{"formula": "m-HfO2", "case": "sulfur–tungsten complex (SO–WHf), charge 0, spin 1, on the O site with 3 Hf at a mean 2.08 Å, about C1 symmetry, nucleus: W with 6 O at 2.07 to 2.18 Å and 1 S at 2.28 Å, part of the defect and with the most spin", "xc": "r2SCAN on HSE06 geometries", "net spin on the atom (in its Voronoi cell) [electrons]": 1.432}